Calculated properties

| formula | space group | case | theory | result |
|---|---|---|---|---|
| triclinic YAsS4 | P-1, No. 2 | - | DFT-LDA | harmonic average of the effective mass of holes over crystal directions 1.542 m_0 |
| tetragonal magnesium mercury zinc selenide Mg2HgZnSe4 | I-42m, No. 121 | (100) surface plane, 11.9 Å film | HSE06 hybrid DFT | calculated Eg (direct) 2.273 eV |